Calculated properties

Task: estimate the DFT-HSE06 result for TiHf2GeO8 (Cmmm, No. 65) (fixed Hf2SnGeO8 cell).
Answer: calculated band gap 3.2 eV

Task: estimate the DFT-PBEsol result for Al4CuIr (I422, No. 97).
Answer: incompressibility 138 GPa